* Hf2SnSiO8 (I-4m2), +2% biaxial strain in the (001) plane: DFT-LDA (remark: doubtful) maximum first-shell Hf–neighbour separation r_max 2.207 angstrom
* Hf3ZrSe5Te3 (No. 6), -1.5% equibiaxial strain in (001): PBE+D3(BJ) maximum first-shell Hf–neighbour separation r_max 2.879 angstrom, εzz (z normal to the (001) plane) 0.768 %
* Hf3Zr (No. 25): GGA-PBEsol maximum first-shell Hf–neighbour separation r_max 3.177 angstrom
* HfNb3O8 (No. 47), -0.8% equibiaxial strain in (001): r²SCAN maximum first-shell Hf–neighbour separation r_max 2.066 angstrom, εzz (z normal to the (001) plane) 0.397 %
* Hf2TiRuN4 (No. 47), P = 2 GPa: GGA-PBE maximum first-shell Hf–neighbour separation r_max 2.227 angstrom, relative change in volume ΔV/V0 -0.724 %
* Hf2SSeTe2 (No. 8), -1% equibiaxial strain in (100): PBE+D3(BJ) maximum first-shell Hf–neighbour separation r_max 2.878 angstrom, εzz (z normal to the (100) plane) 0.441 %
* Hf2ZrTiN4 (No. 8), +1.5% equibiaxial strain in (010): GGA-PBEsol maximum first-shell Hf–neighbour separation r_max 2.300 angstrom, εzz (z normal to the (010) plane) -0.976 %
* MgHf2O5 (No. 63): GGA-PBEsol maximum first-shell Hf–neighbour separation r_max 2.224 angstrom
* HfTiO4 (Pmc21), -0.75% biaxial strain in the (100) plane: r²SCAN maximum first-shell Hf–neighbour separation r_max 2.121 angstrom, εzz (z normal to the (100) plane) 0.246 %
* HfNbTi2O8 (Pmmm): r²SCAN maximum first-shell Hf–neighbour separation r_max 2.074 angstrom
* HfTi3Si8 (No. 44): GGA-PBE maximum first-shell Hf–neighbour separation r_max 2.902 angstrom
* HfW2TiO8 (No. 65): r²SCAN maximum first-shell Hf–neighbour separation r_max 2.139 angstrom
* BaSrHfTiO6 (No. 47), +0.5% equibiaxial strain in (001): GGA-PBE maximum first-shell Hf–neighbour separation r_max 2.097 angstrom, εzz (z normal to the (001) plane) -0.313 %
* Zr3HfO8 (No. 25), +1.5% strain applied along the [100] axis: GGA-PBEsol maximum first-shell Hf–neighbour separation r_max 2.075 angstrom, mean transverse normal strain -0.487 %
* Hf3N2O3 (No. 63), P = 4 GPa: GGA-PBE maximum first-shell Hf–neighbour separation r_max 2.295 angstrom, relative change in volume ΔV/V0 -2.067 %
* BaSrHfZrO6 (No. 47): GGA-PBEsol maximum first-shell Hf–neighbour separation r_max 2.071 angstrom
* Hf3ZrN4 (No. 12), -1% strain applied along the [001] axis: GGA-PBEsol maximum first-shell Hf–neighbour separation r_max 2.251 angstrom, mean transverse normal strain 0.286 %
* HfMoCN (No. 6), +1.5% equibiaxial strain in (001): GGA-PBEsol maximum first-shell Hf–neighbour separation r_max 2.295 angstrom, εzz (z normal to the (001) plane) -1.240 %
* HfGeSi4N8 (No. 6), -1.2% equibiaxial strain in (001): GGA-PBEsol maximum first-shell Hf–neighbour separation r_max 2.022 angstrom, εzz (z normal to the (001) plane) 0.789 %
* HfZr3N4 (C2/m), -1.2% uniaxial strain along [100]: GGA-PBEsol maximum first-shell Hf–neighbour separation r_max 2.261 angstrom, mean transverse normal strain 0.324 %
* CaAl2HfO6 (No. 44), P = 6 GPa: GGA-PBEsol maximum first-shell Hf–neighbour separation r_max 2.103 angstrom, relative change in volume ΔV/V0 -3.030 %
* HfZrN2O (No. 8), +3% equibiaxial strain in (010): r²SCAN maximum first-shell Hf–neighbour separation r_max 2.382 angstrom, εzz (z normal to the (010) plane) -1.762 %
* Hf2WTiO8 (No. 35): GGA-PBEsol maximum first-shell Hf–neighbour separation r_max 2.099 angstrom
* HfTa3Si4 (Pmma), at 6 GPa: DFT-LDA maximum first-shell Hf–neighbour separation r_max 2.962 angstrom, relative change in volume ΔV/V0 -3.277 %
* HfTiV2O8 (No. 21), -0.5% equibiaxial strain in (010): GGA-PBEsol maximum first-shell Hf–neighbour separation r_max 2.113 angstrom, εzz (z normal to the (010) plane) 0.770 %
* HfZrTi2N2 (No. 4), -2.4% equibiaxial strain in (010): GGA-PBE maximum first-shell Hf–neighbour separation r_max 2.238 angstrom, εzz (z normal to the (010) plane) 3.224 %
* Hf3ZrO8 (No. 38): GGA-PBEsol maximum first-shell Hf–neighbour separation r_max 2.060 angstrom
* Hf3CoRu2B3 (No. 38): GGA-PBEsol maximum first-shell Hf–neighbour separation r_max 2.796 angstrom
* HfTi3O8 (Pm), +2% biaxial strain in the (001) plane: GGA-PBEsol maximum first-shell Hf–neighbour separation r_max 2.095 angstrom, εzz (z normal to the (001) plane) -2.635 %
* HfTa2C3 (No. 12), -3% strain applied along the [010] axis: GGA-PBE maximum first-shell Hf–neighbour separation r_max 2.291 angstrom, mean transverse normal strain 0.700 %
* HfO2 (Pca21), +1% uniaxial strain along [100]: GGA-PBEsol maximum first-shell Hf–neighbour separation r_max 2.231 angstrom, mean transverse normal strain -0.257 %
* HfTiB2 (No. 26): GGA-PBEsol maximum first-shell Hf–neighbour separation r_max 2.594 angstrom